Within DFT (PBEsol), W6Ag in C2/m (remark: without LO-TO splitting) is found to have a top optical phonon of 206 cm-1. Within DFT (PBEsol), YCu4Zn2 in I4/mmm (remark: without LO-TO splitting) is found to have a top optical phonon of 278 cm-1. Co5Pd2 in C2/m was studied in MEAM (force field) (remark: without LO-TO splitting), where its top optical phonon equals 325 cm-1. Within EAM (force field), Zr3NiCu2Al3 in P-62m (remark: without LO-TO splitting) is found to have a top optical phonon of 348 cm-1. VHf3NbC5 in Imm2 was studied in DFT (PBEsol) (remark: without LO-TO splitting), where its top optical phonon equals 694 cm-1. YVGe in P4/nmm was studied in MACE-MPA-0 (machine-learned potential) (remark: without LO-TO splitting), where its top optical phonon equals 214 cm-1. Within DFT (PBEsol), CaMnRhP2 in I-4m2 (remark: without LO-TO splitting) is found to have a top optical phonon of 395 cm-1. HfTi2Al2 in P4/mbm was studied in MACE-MPA-0 (machine-learned potential) (remark: without LO-TO splitting), where its top optical phonon equals 384 cm-1. Within DFT (PBEsol), Sc4AgZn2Al in R-3m (remark: without LO-TO splitting) is found to have a top optical phonon of 296 cm-1. Within MACE-MPA-0 (machine-learned potential), ZrPd2Zn2 in P4/mbm (remark: without LO-TO splitting) is found to have a top optical phonon of 232 cm-1. Within DFT (PBEsol), TiCoAgAl in P4mm (remark: without LO-TO splitting) is found to have a top optical phonon of 316 cm-1. Within PET-MAD-S 1.6 (machine-learned potential), Ag4Sn in I4/m (remark: without LO-TO splitting) is found to have a top optical phonon of 130 cm-1. ZrNiGe in P4/nmm was studied in DFT (PBEsol) (remark: without LO-TO splitting), where its top optical phonon equals 274 cm-1. Mg4IrRhGe2 in P-6m2 was studied in DFT (PBEsol) (remark: without LO-TO splitting), where its top optical phonon equals 318 cm-1. Within DFT (PBEsol), CaLa2Pd2 in P4/mbm (remark: without LO-TO splitting) is found to have a top optical phonon of 186 cm-1. Ta2RuSi2 in C2/m was studied in SevenNet-l3i5 (machine-learned potential) (remark: without LO-TO splitting), where its top optical phonon equals 489 cm-1. Ru3Co2Ni in P3m1 was studied in DFT (PBEsol) (remark: without LO-TO splitting), where its top optical phonon equals 295 cm-1. IrRhIn2 in Fm-3m was studied in PET-MAD-S 1.6 (machine-learned potential) (remark: without LO-TO splitting), where its top optical phonon equals 171 cm-1. Fe2Pd8Sb in C2/m was studied in DFT (PBEsol) (remark: without LO-TO splitting), where its top optical phonon equals 228 cm-1. WCo5Al4 in P4/mmm was studied in PET-OMat-S (machine-learned potential) (remark: without LO-TO splitting), where its top optical phonon equals 396 cm-1. Within PET-OMat-S+D3(BJ) (machine-learned potential), HfSn2S2Se4 in C2/m (remark: without LO-TO splitting) is found to have a top optical phonon of 298 cm-1. HgGeS in P3m1 was studied in PET-OMat-S (machine-learned potential) (remark: without LO-TO splitting), where its top optical phonon equals 362 cm-1. Within MACE-MPA-0 (machine-learned potential), LaNiGe in P4/nmm (remark: without LO-TO splitting) is found to have a top optical phonon of 167 cm-1. Within DFT (PBEsol), SrCu2Sn in P63/mmc (remark: without LO-TO splitting) is found to have a top optical phonon of 210 cm-1. Cd3HgS2Te2 in P3m1 was studied in Stillinger-Weber (force field) (remark: without LO-TO splitting), where its top optical phonon equals 349 cm-1. Within MACE-MPA-0 (machine-learned potential), Pb7S2Se2Te3 in P-1 (remark: without LO-TO splitting) is found to have a top optical phonon of 190 cm-1. Mn2FeAs in F-43m was studied in PET-OMat-S (machine-learned potential) (remark: without LO-TO splitting), where its top optical phonon equals 260 cm-1. Within PET-OMat-S (machine-learned potential), MgYPt4Al2 in R-3m (remark: without LO-TO splitting) is found to have a top optical phonon of 369 cm-1. Within rVV10, Bi2S2Te in R-3m (remark: without LO-TO splitting) is found to have a top optical phonon of 226 cm-1. Within DFT (PBEsol), Ta5WRu4 in P4/mmm (remark: without LO-TO splitting) is found to have a top optical phonon of 200 cm-1. Within PET-OMAD-S (machine-learned potential), BaYPt2 in P4/mmm (remark: without LO-TO splitting) is found to have a top optical phonon of 180 cm-1. Within DFT (PBEsol), LaIrGe2 in Cmcm (remark: without LO-TO splitting) is found to have a top optical phonon of 254 cm-1.